According to DFT-HSE06, a (1 0 1)-oriented tetragonal Hf5AlPb2 surface (space group I4/mcm, tetragonal) (film thickness 4.9 Å) has an electron work function of 4.2 eV.
At the DFT-HSE06 level, a neutral iridium interstitial in tetragonal Ti2Ir2Au (space group P4/mbm, tetragonal) (30 atoms/cell) shows a N(E) within ~0.4 eV of EF of 0.384 states/eV per atom.
At the BEEF-vdW level, MoSi2-type Ti2Pd shows a N(E) within ~0.4 eV of EF of 0.833 states/eV per atom.
At the DFT-HSE06 level, tetragonal Ga6AlN7 (space group I-4m2, tetragonal) shows a calculated maximum bandgap in the neighbourhood of the Fermi energy of 3.283 eV and a calculated energy separation between the highest filled and lowest empty states of 3.283 eV.
According to DFT-r2SCAN, Ga substituting for Sn in Ca2SnO4 (space group Pbam) (1 in 8) has a substitution energy E_sub of 2.4 eV.
At the rVV10 level, a (1 0 0)-oriented tetragonal BaPd2P4 surface (space group I4/mmm, tetragonal) (film thickness 3.4 Å) (remark: doubtful) shows a N(E) within ~0.2 eV of EF of 0.364 states/eV per atom.
At the HISS level, a (11-20)-oriented trigonal Y2CuAl3 surface (space group P3m1, trigonal) (film thickness 4.4 Å) shows a calculated band-gap energy of 0.0 eV.
At the optB88-vdW level, a (1 0 0)-oriented orthorhombic Ti5Cu surface (space group Cmmm, orthorhombic) (film thickness 4.0 Å) shows a N(E) within ~0.2 eV of EF of 1.547 states/eV per atom.
According to DFT-HSE06, Sr substituting for La (site 1 of 2) in cubic La2O3 (space group Ia-3) (1 in 16) (remark: doubtful) has a M_tot per cell of 0.000 μB and a maximum local spin moment of 0.000 μB.
According to DFT-HSE06, a (11-20)-oriented hexagonal IrCo2Ni surface (space group P-6m2, hexagonal) (film thickness 3.9 Å) has a N(E) within ~0.2 eV of EF of 0.291 states/eV per atom, a spin polarization P close to the Fermi level of -13.52 % and a maximum local spin moment of 2.369 μB.
At the PET-OMat-S (machine-learned potential) level, a neutral magnesium monovacancy in tetragonal MgY2Ga2 (space group P4/mbm, tetragonal) (30-atom simulation cell, with respect to the elemental phases) shows an energy of formation of 1.8 eV.
At the DFT-PBEsol level, an iridium-on-niobium substitution in monoclinic AlNbO4 (25% Ir doping) (remark: doubtful) shows a calculated maximum bandgap in the neighbourhood of the Fermi energy of 0.962 eV.
According to r2SCAN+D4, a neutral barium monovacancy in monoclinic Cs2BaI4 (space group C2/m, monoclinic) (28-atom simulation cell, with respect to the elemental phases) has an energy of formation of 7.5 eV.
At the DFT-HSE06 level, tetragonal NpIr2Si2 (space group P4/nmm, tetragonal) (remark: not the ground state) shows a calculated band-gap energy of 0.0 eV.
According to DFT-PBEsol, monoclinic Zn4Ga5Al2 (space group C2/m, monoclinic) has a separation of the closest pair of atoms of 2.618 Å.
According to r2SCAN+rVV10, rhombohedral Sc4IrCo2 (space group R-3m, rhombohedral) has a N(E) within ~0.4 eV of EF of 0.611 states/eV per atom.